r2SCAN meta-GGA gives an O atom (bonded to 1 In, 1 Ga and 2 Zn; 3.37 Å from the defect) at an O vacancy (charge +2; the missing O was bonded to 1 In, 1 Ga and 1 Zn; nearest metals In at 2.1 Å, Zn at 2.2 Å, Ga at 2.4 Å, Zn at 2.9 Å and Zn at 3.0 Å) in a-InGaZnO4 (remark: such values missed their lab check; a learned potential made the glass) a quadrupole coupling C_Q of ¹⁷O of 1.84 MHz and a field-gradient asymmetry η of 0.18.